Calculated properties

MVS run on LuBiV2O8 in No. 119 finished: hole effective mass (harmonic mean over directions) = 1.321 mₑ
DFT-PBEsol run on Rb2AuI in Fm-3m finished: hole effective mass (harmonic mean over directions) = 0.702 mₑ, isotropic shear modulus μ (Hill approximation) = 8.04 GPa, Young's modulus (Voigt–Reuss–Hill average) = 20.36 GPa, elastic stiffness coefficient c11 = 27.32 GPa, elastic stiffness coefficient c12 = 8.09 GPa
DFT-PBEsol run on Zn7S3Te4 in Imm2 finished: hole effective mass (harmonic mean over directions) = 0.316 mₑ, isotropic shear modulus μ (Hill approximation) = 27.53 GPa, Young's modulus (Voigt–Reuss–Hill average) = 71.36 GPa, Hill-averaged Poisson ratio = 0.296, longitudinal sound speed in the polycrystalline material = 4.242 km/s
r2SCAN+SOC run on CuAlSeTe in No. 9 finished: hole effective mass (harmonic mean over directions) = 0.322 mₑ
DFT-PBEsol run on YCs2BiSeS3 in Pm finished: hole effective mass (harmonic mean over directions) = 0.456 mₑ, isotropic shear modulus μ (Hill approximation) = 23.64 GPa, Young's modulus (Voigt–Reuss–Hill average) = 59.59 GPa, Hill-averaged Poisson ratio = 0.260, longitudinal sound speed in the polycrystalline material = 3.756 km/s
DFT-PBEsol run on RbNaSc2S4 in P-6m2 finished: hole effective mass (harmonic mean over directions) = 0.555 mₑ, isotropic shear modulus μ (Hill approximation) = 31.13 GPa, Young's modulus (Voigt–Reuss–Hill average) = 78.22 GPa, elastic stiffness coefficient c11 = 104.2 GPa, elastic stiffness coefficient c12 = 32.30 GPa
DFT-PBEsol run on Zn2PAt in No. 122 finished: hole effective mass (harmonic mean over directions) = 0.207 mₑ, isotropic shear modulus μ (Hill approximation) = 19.28 GPa, Young's modulus (Voigt–Reuss–Hill average) = 50.74 GPa, elastic stiffness coefficient c11 = 61.40 GPa, elastic stiffness coefficient c12 = 34.00 GPa
DFT-PBEsol run on AuAgF6 in No. 148 (remark: doubtful) finished: hole effective mass (harmonic mean over directions) = 0.450 mₑ
DFT-PBEsol run on Cs2CaGeCl6 in No. 225 finished: hole effective mass (harmonic mean over directions) = 0.986 mₑ, isotropic shear modulus μ (Hill approximation) = 15.01 GPa, Young's modulus (Voigt–Reuss–Hill average) = 38.41 GPa, elastic stiffness coefficient c11 = 62.95 GPa, elastic stiffness coefficient c12 = 12.09 GPa
DFT-r2SCAN run on BaPbSnO4 in No. 63 finished: hole effective mass (harmonic mean over directions) = 1.092 mₑ
DFT-r2SCAN run on Fr2Na3Br2Cl3 in No. 8 (remark: doubtful) finished: hole effective mass (harmonic mean over directions) = 3.994 mₑ
mBJ run on GaAl2As2Sb in Pm finished: hole effective mass (harmonic mean over directions) = 0.250 mₑ
SOGGA run on CaBa2Br6 in R-3m finished: hole effective mass (harmonic mean over directions) = 2.013 mₑ
WC run on LaPdSb in No. 216 finished: hole effective mass (harmonic mean over directions) = 0.177 mₑ
DFT-PBEsol run on Bi2InTeSe3Cl in No. 8 finished: hole effective mass (harmonic mean over directions) = 0.387 mₑ, isotropic shear modulus μ (Hill approximation) = 14.00 GPa, Young's modulus (Voigt–Reuss–Hill average) = 35.64 GPa, ω_max(Γ) of the simulation cell = 195.3 cm⁻¹, Hill-averaged Poisson ratio = 0.273, longitudinal sound speed in the polycrystalline material = 2.520 km/s
DFT-r2SCAN run on Cs2SnF3Br in No. 107 finished: hole effective mass (harmonic mean over directions) = 1.416 mₑ
r2SCAN+rVV10 run on Ga3AlAs2Sb2 in No. 25 finished: hole effective mass (harmonic mean over directions) = 0.112 mₑ
DFT (LDA) run on LiCa2PSe in No. 123 finished: hole effective mass (harmonic mean over directions) = 0.283 mₑ
HSE06+D3(BJ) run on NbVO5 in No. 31 finished: hole effective mass (harmonic mean over directions) = 2.079 mₑ, isotropic shear modulus μ (Hill approximation) = 46.98 GPa, Young's modulus (Voigt–Reuss–Hill average) = 125.2 GPa, ω_max(Γ) of the simulation cell = 1054 cm⁻¹, Hill-averaged Poisson ratio = 0.332, longitudinal sound speed in the polycrystalline material = 6.722 km/s
HLE16 run on InC3O6H3 in No. 160 (remark: doubtful) finished: hole effective mass (harmonic mean over directions) = 1.972 mₑ
AM05 run on MgCd2Zn2O5 in No. 160 finished: hole effective mass (harmonic mean over directions) = 0.362 mₑ
DFT-r2SCAN run on Na3MnH6 in No. 148 (remark: doubtful) finished: hole effective mass (harmonic mean over directions) = 6.907 mₑ
r2SCAN+rVV10 run on Zn5STe4 in No. 82 finished: hole effective mass (harmonic mean over directions) = 0.282 mₑ
DFT-r2SCAN run on CsLiMgO2 in No. 12 (remark: doubtful) finished: hole effective mass (harmonic mean over directions) = 3.334 mₑ
BLYP run on Sn2Zn3Te5 in No. 119 (remark: doubtful: the gap is so narrow that the bands may be inverted) finished: hole effective mass (harmonic mean over directions) = 0.312 mₑ
OFR2 run on Ga3Al4As7 in R3m finished: hole effective mass (harmonic mean over directions) = 0.200 mₑ
DFT-PBEsol run on Ca2NF in No. 227 (remark: doubtful) finished: hole effective mass (harmonic mean over directions) = 2.914 mₑ
r2SCAN+rVV10 run on Pb2ZnO2Br2 in No. 12 finished: hole effective mass (harmonic mean over directions) = 0.841 mₑ
DFT-r2SCAN run on RbHgInBr6 in No. 149 (remark: doubtful) finished: hole effective mass (harmonic mean over directions) = 3.117 mₑ
DFT-r2SCAN run on Y2Ag2Se3S in No. 8 finished: hole effective mass (harmonic mean over directions) = 0.686 mₑ, ω_max(Γ) of the simulation cell = 276.2 cm⁻¹, mixing energy relative to YAgS2 and YAgSe2 in the C2/m structure = 2.715 meV per atom
DFT-PBEsol run on Mg3ZnSe3Te in No. 8 (remark: doubtful) finished: hole effective mass (harmonic mean over directions) = 0.428 mₑ
DFT-r2SCAN run on Cd2Si2PSb3 in C2 finished: hole effective mass (harmonic mean over directions) = 0.130 mₑ